Computed values

initially clean RuAl(110) after adsorption of 4.0 O atoms per nm², surface unit cell of 1.00 nm²
functional: r²SCAN+rVV10
remark: from a provisional projection; r2SCAN+rVV10's magnetism here may be an artefact; this coverage is unstable against its neighbours, or a lower structure was missed
initial-state average ICOHP of the back bonds to Ru left unbroken, for surface Al that gains 1 added O neighbours: -1.89 eV
mean ICOHP per intact Al–Ru back bond in the modified surface, surface Al carrying 1 added O: -1.66 eV